With r2SCAN, we obtain for Mn2Fe in #139 a perceptual lightness L* of 81, a color coordinate a* of 1, a CIE b* of 3 and a chroma (C*ab) of 3.
Calculations on In7GaBi4 in #12 with r2SCAN+rVV10 yield a perceptual lightness L* of 86, a color coordinate a* of 2, a CIE b* of 1 and a chroma (C*ab) of 2.
Calculations on Ba2Mg4ZnIn3 in #115 with r2SCAN yield a perceptual lightness L* of 75, a color coordinate a* of 4, a CIE b* of -4 and a chroma (C*ab) of 5.
With r2SCAN+rVV10, we obtain for HfInBi2 in #166 a perceptual lightness L* of 84, a color coordinate a* of 0.00, a CIE b* of 1 and a chroma (C*ab) of 1.
Calculations on MoFeNiRh in #119 with r2SCAN yield a perceptual lightness L* of 83, a color coordinate a* of 1, a CIE b* of -1 and a chroma (C*ab) of 2.
With r2SCAN+rVV10, we obtain for Tb10B2Br15 in P-1 a perceptual lightness L* of 54, a color coordinate a* of -2, a CIE b* of 10 and a chroma (C*ab) of 10.
Calculations on Y3Pd12Bi in #123 with r2SCAN yield a perceptual lightness L* of 77, a color coordinate a* of -1, a CIE b* of -3 and a chroma (C*ab) of 3.
With r2SCAN, we obtain for Mg15Bi in #187 a perceptual lightness L* of 95, a color coordinate a* of 0.00, a CIE b* of 0.00 and a chroma (C*ab) of 0.00.